Computed values

SnSeS, sheet / r2SCAN+D3(BJ)-ATM (remark: doubtful: the cell and its end members may not have kept one structure) / mixing energy relative to isostructural SnS2 and SnSe2 sheets 6.238 meV per atom